Simulation summary

We ran RPBE//rev-vdW-DF2 on the dissociation of adsorbed CHNH₂ into adsorbed CHNH and H on Ru(101̄1) and found that its forward activation barrier from the adsorbed reactant is 0.82 eV.

When NaCl-type scandium monobismuthide (structure optimized with r2SCAN) is calculated with r2SCAN + SOC + Boltzmann transport with a constant relaxation time (remark: the same calculation in r2SCAN missed its lab check on Hall coefficients for a constant mean free path; without dispersion, so weakly bound layers or chains may lie too far apart; the mean Hall coefficient's sign depends on the scattering that is assumed), the 295 K ordinary Hall coeff. (low field, − for electrons, + for holes) is 2.92 ×10⁻¹⁰ m³/C.

We ran RPBE ΔSCF on r2SCAN+rVV10 geometries on a C atom (bonded to 4 C) of intact adsorbed tBuCOOH on p(2×1)-O/Mo(110) (0.5 ML, threefold hollow) (at a coverage of 0.89/nm²) (remark: its lab check passed, but had no case like this; the hole is probably overscreened in this small cell) and found that its C 1s core-level binding energy (CLBE, Fermi-level reference, aligned to one measured peak) is 285.90 eV.

When S_ad on free-standing ML GaS is calculated with dielectric-dependent range-separated hybrid r2SCAN (remark: the same atoms are lower as another defect; such values missed their lab check), the ε(+1/0) − Ev is 0.71 eV, the donor ionization energy (+1/0) is 3.59 eV, the ε(+1/0) vs. vacuum is -6.63 eV, the acceptor ionization energy (0/−1) is 3.71 eV, the Ec − ε(0/−1) is 0.58 eV and the ε(0/-1) vs. vacuum is -3.63 eV.

We ran PBE0-D3(BJ)//ωB97X-D3(BJ) on the gas-phase abstraction Ir(EtCp)(cod) + CH3 → Ir(cyclo[C(CHCH3)CHCHCHCH])(cod) + CH4 (cod: 1,5-cyclooctadiene) (remark: the same calculation in ωB97M-V missed its lab check on transition metals' reaction enthalpies) and found that its enthalpy change of the reaction at 298 K is -69.2 kJ/mol.

When ruthenium diffusing by the vacancy mechanism in trigonal divanadium nitride [P3̄1m, trigonal] (on the V sublattice, in a pair with one V vacancy) is calculated with optB86b-vdW on r2SCAN geometries (remark: not checked against measurements; a lower path may be missing; activation energies built on it missed their lab check), the migration barrier within the (001) plane is 2.63 eV, the upper bound on the migration barrier for three-dimensional diffusion is 3.37 eV and the highest saddle-point energy for solute jumps, relative to the most stable solute–vacancy pair is 2.59 eV.

We ran r2SCAN-D4//ωB97X-D3(BJ) on gaseous InHFCl (name: chlorofluorohydridoindium) (remark: not checked against measurements) and found that its vertical ionization potential is 11.25 eV, its adiabatic IP is 10.90 eV, its vertical electron affinity EA_v is 0.45 eV, its EA (adiabatic) is 1.72 eV and its anion vertical electron detachment energy (VEDE) is 2.70 eV.

When amorphous HfO₂ with a starting OH coverage of 6.7 nm⁻² and an adsorbed HF loading of 0.8 nm⁻² (1.20 nm² surface cell) is calculated with HSE06//r2SCAN+rVV10 (remark: a rebuilt layer, which a real surface needn't reach; one patch of a glass that a learned potential made), the slab VBM vs. vacuum is -6.34 eV and the E_CBM − E_vac of the slab is -1.10 eV.

We ran B2GP-PLYP-D3(BJ)//ωB97X-D3(BJ) on the gas-phase dissociation MoCl2(OH) → MoCl(OH) + Cl (remark: not checked against measurements) and found that its bond dissociation energy at 0 K is 4.18 eV.

When the reaction [C2H5S]* + Ru(EtCp)2 → EtCp* + [C2H5S]Ru(EtCp) (Ru(EtCp)2 = bis(ethylcyclopentadienyl)ruthenium) at a full inhibitor layer of ethanethiol (bound by EtSH → C2H5S* + ½ H2; 6.1 per nm²) on bare Cu(111) (1.48 nm² cell, gas at 10 Pa) is calculated with transition-state theory on r2SCAN+rVV10 (remark: not checked against measurements; a higher saddle may lie on the way; a surface atom is drawn up, over an unknown barrier; an inhibitor lifts off the surface, over an unknown barrier; from a constrained structure, not a true saddle; with estimated vibrations), the log10 of the net rate per site in s⁻¹ at 150 °C, for this reaction in the absence of competing ones is -48.6, the log10 of the net rate per site in s⁻¹ at 250 °C, for this reaction in the absence of competing ones is -38.6 and the log10 of the net rate per site in s⁻¹ at 350 °C, for this reaction in the absence of competing ones is -31.9.

We ran DFT (r2SCAN) on an O atom (bonded to 3 Ga; 2.61 Å from the defect) at an O vacancy (charge 0; the missing O was bonded to 3 Ga; nearest metals Ga at 1.6 Å, Ga at 1.6 Å, Ga at 1.9 Å, Ga at 3.4 Å and Ga at 3.5 Å) in Ga₂O₃ (amorphous) (remark: not checked against measurements; a learned potential made the glass; with the core hole its sign may differ) and found that its initial-state chemical shift of the O 1s binding energy from its mean in the defect-free film is 0.17 eV and its O 1s binding energy shift without final-state effects, relative to the same atom in the absence of the defect is 0.09 eV.

When the reaction Rh(acac)(CO)2(g) + 1/2 [AlCl3]2(g) + 2 H2(g) → RhAl(s) + CH3CCC(CH3)O(g) + 2 CO(g) + 3 HCl(g) + H2O(g) (acac: acetylacetonate) is calculated with r2SCAN+rVV10//rev-vdW-DF2 (remark: this method missed its lab check, putting depositions too far uphill), the reaction energy without zero-point or thermal corrections is 5.00 eV, the Gibbs reaction energy at 200 °C, all gases at 1 bar each is 2.14 eV, the Gibbs reaction energy at 300 °C, all gases at 1 bar each is 1.57 eV and the Gibbs reaction energy at 400 °C, all gases at 1 bar each is 1.01 eV.